Calculations on gaseous MnBr⁺ (sextet, cation of: manganese monobromide) with ωB97X-D3(BJ) yield a ZPE of 0.023 eV and a harm. freq. of 371 cm⁻¹.
With ωB97X-D3(BJ), we obtain for gaseous BiI2 (name: bismuth diiodide) a ZPE of 0.028 eV.
Calculations on gaseous RhCl2(OH)⁻ (doublet, anion of: dichloro(hydroxo)rhodium) with ωB97X-D3(BJ) yield a ZPE of 0.430 eV, a lowest harmonic wavenumber ν̃_min of 97 cm⁻¹ and a highest harmonic frequency of 3813 cm⁻¹.
Calculations on gaseous Al(nBu)Cl2⁻ (doublet, anion of: butyldichloroaluminium) with ωB97X-D3(BJ) yield a ZPE of 3.402 eV.
With ωB97X-D3(BJ), we obtain for gaseous BMe2 (name: dimethylboron) a ZPE of 2.020 eV.
Calculations on gaseous Hf(OtBu)4 (name: tetrakis(tert-butoxo)hafnium) with ωB97X-D3(BJ) yield a ZPE of 13.721 eV.
Calculations on gaseous AlMe(tBu) (name: (tert-butyl)(methyl)aluminium) with ωB97X-D3(BJ) yield a ZPE of 4.252 eV.
Calculations on gaseous SiBr2I (name: dibromoiodosilyl radical) with ωB97X-D3(BJ) yield a ZPE of 0.099 eV.
With ωB97X-D3(BJ), we obtain for gaseous WHCl5⁺ (doublet, rearranged, cation of: pentachlorohydridotungsten) a ZPE of 0.403 eV, a lowest harmonic wavenumber ν̃_min of 53 cm⁻¹ and a highest harmonic frequency of 2938 cm⁻¹.
With ωB97X-D3(BJ), we obtain for gaseous AlS (name: aluminium monosulfide) a ZPE of 0.039 eV and a harm. freq. of 631 cm⁻¹.
With ωB97X-D3(BJ), we obtain for gaseous SOCl⁻ (triplet, anion of: chlorooxosulfur) (remark: a ground state's spin is unsure) a ZPE of 0.090 eV.
Calculations on gaseous C2H2⁺ (doublet, cation of: acetylene) with ωB97X-D3(BJ) yield a ZPE of 0.717 eV, a lowest harmonic wavenumber ν̃_min of 676 cm⁻¹ and a highest harmonic frequency of 3372 cm⁻¹.
Calculations on gaseous TaCl4(OSiH3) (name: tetrachloro(siloxo)tantalum) with ωB97X-D3(BJ) yield a ZPE of 0.958 eV.
Calculations on gaseous SiHFCl (name: chlorofluorosilyl radical) with ωB97X-D3(BJ) yield a ZPE of 0.333 eV.
With ωB97X-D3(BJ), we obtain for gaseous MnBr(CO)3⁻ (doublet, anion of: bromotricarbonylmanganese) a ZPE of 0.685 eV, a lowest harmonic wavenumber ν̃_min of 39 cm⁻¹ and a highest harmonic frequency of 2056 cm⁻¹.
With ωB97X-D3(BJ), we obtain for gaseous pyrazole⁺ (doublet, cation of: pyrazole) a ZPE of 1.912 eV.
With ωB97X-D3(BJ), we obtain for gaseous Hf(NH2)(NMe2)⁺ (doublet, cation of: amido(dimethylamido)hafnium) a ZPE of 2.915 eV.
With ωB97X-D3(BJ), we obtain for gaseous PtO2⁻ (doublet, anion of: platinum dioxide) a ZPE of 0.120 eV.
With ωB97X-D3(BJ), we obtain for gaseous WF5(NHtBu)⁺ (doublet, cation of: (tert-butylamido)pentafluorotungsten) (remark: the ion is at best metastable) a ZPE of 4.104 eV.
With ωB97X-D3(BJ), we obtain for gaseous IrMe3 (name: trimethyliridium) a ZPE of 2.942 eV.
Calculations on gaseous HfH3(SH) (name: trihydrido(sulfanyl)hafnium) with ωB97X-D3(BJ) yield a ZPE of 0.710 eV, a lowest harmonic wavenumber ν̃_min of 132 cm⁻¹ and a highest harmonic frequency of 2677 cm⁻¹.
Calculations on gaseous Sn(OMe)4⁻ (doublet, anion of: tetramethoxotin) with ωB97X-D3(BJ) yield a ZPE of 4.456 eV.
With ωB97X-D3(BJ), we obtain for gaseous Ru(allyl)(CO)⁻ (singlet, anion of: (allyl)(carbonyl)ruthenium) (remark: a ground state's spin is unsure) a ZPE of 2.103 eV.
Calculations on gaseous HOBr⁻ (doublet, in loosely held pieces, anion of: hypobromous acid) with ωB97X-D3(BJ) yield a ZPE of 0.276 eV.
With ωB97X-D3(BJ), we obtain for gaseous AlMe2(AsH3)⁺ (singlet, cation of: (arsine)dimethylaluminium) a ZPE of 2.635 eV.
With ωB97X-D3(BJ), we obtain for gaseous TiCpF2 (name: (cyclopentadienyl)difluorotitanium) a ZPE of 2.433 eV.
Calculations on gaseous AlMeBr2⁻ (doublet, anion of: dibromo(methyl)aluminium) with ωB97X-D3(BJ) yield a ZPE of 1.017 eV, a lowest harmonic wavenumber ν̃_min of 84 cm⁻¹ and a highest harmonic frequency of 3110 cm⁻¹.
Calculations on gaseous VBr4⁻ (triplet, anion of: vanadium tetrabromide) with ωB97X-D3(BJ) yield a ZPE of 0.097 eV, a lowest harmonic wavenumber ν̃_min of 55 cm⁻¹ and a highest harmonic frequency of 338 cm⁻¹.
With ωB97X-D3(BJ), we obtain for gaseous Si(nBu)Cl2⁺ (singlet, cation of: butyldichlorosilicon) a ZPE of 3.481 eV.
Calculations on gaseous GaF2Br⁺ (doublet, cation of: bromodifluorogallium) with ωB97X-D3(BJ) yield a ZPE of 0.136 eV.
Calculations on gaseous GaCl⁻ (doublet, anion of: gallium monochloride) with ωB97X-D3(BJ) yield a ZPE of 0.016 eV and a harm. freq. of 256 cm⁻¹.
With ωB97X-D3(BJ), we obtain for gaseous Ti(SiH3)4 (name: tetrakis(silyl)titanium) a ZPE of 2.568 eV.